DFT results

2H-SiC (P63mc), started as wurtzite by DFT (PBEsol) -> energy per atom referenced to the P3m1 structure 3.17 meV per atom